Computed values

Compound	Case	Method	Remark	Result
InP (110) surface, bare before adsorption, with 4.1 × 10¹⁴ Br atoms/cm² adsorbed	1.47 nm² cell	r2SCAN+rVV10	a rebuilt layer, which a real surface needn't reach; from a provisional projection	⟨ICOHP⟩ of intact In–P back bonds, before modification, surface In sites taking up 1 added Br -4.62 eV; ICOHP_avg,after of retained In–P back bonds for surface In coordinated by 1 added Br -4.21 eV
amorphous In-Ga-Zn oxide (In:Ga:Zn = 10:1:1)	Ga atom (bonded to 5 O at 1.81 to 2.07 Å), defect-free, quenched sample 5	r2SCAN with semicore states	such values missed their lab check; a learned potential made the glass	⁷¹Ga quadrupole coupling constant (C_Q) -18.8 MHz